Calculations on rhombohedral MnCo3 (#166) with DFT-HSE06 (remark: doubtful: it includes the strain energy of another functional's geometry) yield a formation enthalpy of 0.17 eV/atom. Calculations on orthorhombic KRb3Ge2I8 (#38) with PBEsol+D3 (remark: doubtful: it includes the strain energy of another functional's geometry) yield an excess enthalpy over a mechanical mixture of I4/mmm Rb2GeI4 and I4/mmm K2GeI4 of 1.064 meV atom⁻¹. With vdW-DF-cx, we obtain for carbon on the nitrogen site (site 1 of 4) in monoclinic ScIn7N8 (#12) (1 out of 16) (remark: doubtful) a net spin magnetisation per cell of 0.249 μB and a highest spin magnetic moment among all atomic sites of 0.067 μB. Calculations on rhombohedral CdPbO3 (#148) with DFT-r2SCAN yield a mean atomic volume of 14.0 A^3/atom. With optB86b-vdW, we obtain for a (010)-oriented orthorhombic MgCd2STe2 surface (#44) (19.9 Å thick) (remark: doubtful: it includes the strain energy of another functional's geometry) a surface formation energy of 0.36 J m-2. With DFT-HSE06, we obtain for a (010) film of Ag2PdF4 (about 9 Å thick (on the ordered crystal's own axes)) an IP of 7.16 eV. With DFT-r2SCAN, we obtain for neutral antisite tin on the zirconium sublattice (site 2 of 2) in orthorhombic Zr2Sn (#62) (supercell of 24 atoms) a near-Fermi-level density of states (DOS, window half-width ≈ 0.4 eV) of 0.714 states/eV per atom. Calculations on a (100)-oriented tetragonal Ni5Ga2Si surface (#139) (5.4 Å thick) with SevenNet-0 (machine-learned potential) yield a surface formation energy of 1.36 J m-2.